Computed values

amorphous indium zinc oxide (In:Zn = 1:2 in atomic ratio) with interstitial hydrogen, 156-atom supercell, sample 2
functional: r2SCAN + transition-state theory
remark: a learned potential made the glass; the activation energy is too high, to judge by measurements; corrected for the glass's own relaxation
log10 of the defect diffusion coefficient in cm²/s for charge state +1 at 100 °C: -19.8
log10 of the defect diffusion coefficient in cm²/s for charge state +1 at 200 °C: -15.9
log10 of the defect diffusion coefficient in cm²/s for charge state +1 at 300 °C: -13.3
log10 of the defect diffusion coefficient in cm²/s for charge state +1 at 400 °C: -11.6

interstitial H in amorphous In-Zn oxide (In:Zn = 1:5), 150-atom sample no. 6
functional: HSE06 + transition-state theory with r2SCAN prefactors
remark: a learned potential made the glass; the activation energy is too high, to judge by measurements; the highest saddle's energy is only estimated
log10 of the defect diffusion coefficient in cm²/s for charge state +1 at 100 °C: -14.4
log10 of the defect diffusion coefficient in cm²/s for charge state +1 at 200 °C: -11.7
log10 of the defect diffusion coefficient in cm²/s for charge state +1 at 300 °C: -10.1
log10 of the defect diffusion coefficient in cm²/s for charge state +1 at 400 °C: -8.9

V_O defect in amorphous InGaZnO4, 168-atom supercell, sample 5
functional: DD-PBE0 + transition-state theory with r2SCAN prefactors
remark: a learned potential made the glass; not checked against measurements; corrected for the glass's own relaxation
log10 of the defect diffusion coefficient in cm²/s for charge state +2 at 100 °C: -17.6
log10 of the defect diffusion coefficient in cm²/s for charge state +2 at 200 °C: -14.2
log10 of the defect diffusion coefficient in cm²/s for charge state +2 at 300 °C: -12.0
log10 of the defect diffusion coefficient in cm²/s for charge state +2 at 400 °C: -10.4

an O vacancy in amorphous In-Ga-Zn oxide (In:Ga:Zn = 4:2:3), 168-atom sample no. 1
functional: r2SCAN + transition-state theory
remark: a learned potential made the glass; not checked against measurements
log10 of the defect diffusion coefficient in cm²/s for charge state +2 at 100 °C: -19.6
log10 of the defect diffusion coefficient in cm²/s for charge state +2 at 200 °C: -15.9
log10 of the defect diffusion coefficient in cm²/s for charge state +2 at 300 °C: -13.4
log10 of the defect diffusion coefficient in cm²/s for charge state +2 at 400 °C: -11.7